DFT results

- LuAuSi (P-6m2), +2.25% uniaxial strain along [0001]: r2SCAN+D4 density of states within about 0.2 eV of the Fermi level 0.313 states/eV per atom
- HgGeBi₂ (I4̄2d), +1.6% uniaxial strain along [110]: r2SCAN meta-GGA calculated band gap 0.00 eV